DFT (PBE) gives AlMoCo6 [#187] (+0.8% biaxial strain in the (11-20) plane) a volume of 11.6 Å³/atom.
DFT (PBE) gives InAl5P6 [#25] (remark: doubtful) a mean electron effective mass of 0.35 m_e.